First-principles data

[DFT (r2SCAN)] hafnium zirconium gold germanide (HfZrAu2Ge4) [P4mm]: worst-axis resistivity scaling figure of merit ρ_0 × λ = 17.7 ×10⁻¹⁶ Ω m²
[r2SCAN+rVV10] RbICl6 [C2/c]: electron density-of-states effective mass = 4.7 m₀, 300 K effective density of conduction-band states N_C = 2.6e+20 cm^-3, energy separation between the two lowest conduction bands = 0.06 eV, hole effective mass m_p* = 1.8 m₀, hole DOS effective mass = 1.6 m₀, effective valence band density of states (300 K) = 5.1e+19 cm^-3
[r2SCAN+rVV10] intermetallic MgSnBi2 [I-42d]: solar-weighted absorptance of an optically thick sample = 58 %, visible light transmittance of a 10 nm film = 37 %, width of the hyperbolic region = 0.00 eV, mean imaginary dielectric constant ε₂ due to interband transitions at wavelengths of 800 to 2500 nm = 11
[r2SCAN+rVV10] Hg2GeS [R3m]: electron occupation of the 5d subshell per mercury atom = 10, centre of gravity of the occupied Hg 5d states with respect to the top of the valence band = -5.88 eV, electron occupation of the 4s subshell per germanium atom = 1.8, centre of gravity of the occupied Ge 4s states with respect to the top of the valence band = -7.14 eV, electron occupation of the 4p subshell per germanium atom = 2.1, electron occupation of the 3p subshell per sulfur atom = 4.4
[DFT (r2SCAN)] cadmium uranium titanium oxide (CdUTiO6) [P-31c]: mean Bader effective charge Q_B of Cd = 1.43 e, mean Bader effective charge Q_B of U = 2.98 e, mean Bader effective charge Q_B of Ti = 2.31 e, mean Bader effective charge Q_B of O = -1.12 e
[DFT (r2SCAN)] Cu6NiGeS8 [F-43m]: average on-site plus induced spin moment μ_s per Ni = 0.87 μB
[r2SCAN+U] potassium calcium neptunium fluoride (K2CaNpF8) [I-4m2]: saturation magnetisation μ_0M_s = 0.19 T
[DFT (r2SCAN)] intermetallic La2CoRh [Amm2]: mean Bader effective charge Q_B of La = 1.19 e, mean Bader effective charge Q_B of Co = -0.90 e, mean Bader effective charge Q_B of Rh = -1.47 e
[DFT (r2SCAN)] ZrTa(PO4)3 [R3c]: E_hull = 0.0 meV per atom, cohesive energy of the solid = 6.25 eV/atom, mass per unit volume = 3.67 g/cc, ΔE_f with SOC = -2.848 eV/atom
[DFT (r2SCAN)] titanium manganese arsenide (TiMnAs) [Pnma]: mean Bader effective charge Q_B of Ti = 1.31 e, mean Bader effective charge Q_B of Mn = 0.23 e, mean Bader effective charge Q_B of As = -1.54 e
[r2SCAN+U+rVV10] Cu2NpI6 [C2/m]: g(E_F) = 0.47 per eV per atom
[DFT (r2SCAN)] intermetallic BaCaAg4In2 [R-3m]: electron occupation of the 5p subshell per barium atom = 6.0, mean energy of the filled barium 5p states measured from the Fermi level = -14.16 eV, electron occupation of the 4d subshell per silver atom = 9.8, mean energy of the filled silver 4d states measured from the Fermi level = -5.09 eV, electron occupation of the 5s subshell per indium atom = 1.5, mean energy of the filled indium 5s states measured from the Fermi level = -5.76 eV
[r2SCAN+rVV10] copper manganese tantalum telluride (Cu6MnTaTe8) [P-4m2]: enthalpy of formation = -0.2 eV/atom
[r2SCAN+U+rVV10] cadmium manganese chloride (CdMn2Cl6) [P-31m]: effective mass of electrons = 0.62 m₀
[r2SCAN+rVV10] rubidium vanadium selenide (Rb4VSe4) [P4_2/nmc]: saturation magnetisation μ_0M_s = 0.036 T
[DFT (r2SCAN)] ZrMn6Ge6 [P6/mmm]: electron occupation of the 4d subshell per zirconium atom = 3.2, mean energy of the filled zirconium 4d states measured from the Fermi level = -2.69 eV, electron occupation of the 3d subshell per manganese atom = 5.9, mean energy of the filled manganese 3d states measured from the Fermi level = -2.27 eV, electron occupation of the 4s subshell per germanium atom = 1.4, mean energy of the filled germanium 4s states measured from the Fermi level = -9.20 eV
[DFT (r2SCAN)] lanthanum silver zinc silicide (La3Ag2Zn2Si4) [Immm]: unscreened Drude ħω_p = 2.65 eV, minimum unscreened plasma energy over polarizations = 1.84 eV, lowest volume plasmon energy E_p = 13.53 eV, solar-weighted absorptance of an optically thick sample = 49 %, visible light transmittance of a 10 nm film = 22 %, width of the hyperbolic region = 0.00 eV
[DFT (r2SCAN)] ZrTiIr2 [Cmcm]: Ti quadrupolar coupling constant C_Q (absolute value) = 12.7 MHz, Ti NQR frequency ν_NQR (highest line) = 2.71 MHz
[DFT (r2SCAN)] Cu2HgSiSe2S2 [C2]: C11 = 108 GPa, C12 = 61.5 GPa, C13 = 47.5 GPa, C22 = 98.4 GPa, C23 = 62.2 GPa, C33 = 107 GPa
[DFT (r2SCAN)] intermetallic TiNb4Mn5 [P4/mmm]: interband contribution to ε_2 at 3 eV = 29, interband contribution to ε_2 at 5 eV = 16
[DFT (r2SCAN)] Ca2Ru2B2C [C2/m]: C11 = 206 GPa, C12 = 43.9 GPa, C13 = 59.2 GPa, C22 = 154 GPa, C23 = 46.8 GPa, C33 = 136 GPa
[DFT (r2SCAN)] hafnium tantalum niobium carbide (Hf2TaNbC4) [P2/m]: C11 = 563 GPa, C12 = 137 GPa, C13 = 158 GPa, C22 = 567 GPa, C23 = 159 GPa, C33 = 543 GPa
[r2SCAN shifted to the HSE06 gap] VCrGa [I4mm]: ordinary index n_o at 589 nm (E ⊥ c) = 6.12, index of refraction for c-polarized light (589 nm) = 5.39
[DFT (r2SCAN)] lithium magnesium chloride (LiMgCl3) [C2/m]: electron density-of-states effective mass = 0.43 m₀, 300 K effective density of conduction-band states N_C = 7.1e+18 cm^-3, energy separation between the two lowest conduction bands = 1.22 eV, hole effective mass m_p* = 2.3 m₀, hole DOS effective mass = 4.7 m₀, effective valence band density of states (300 K) = 2.6e+20 cm^-3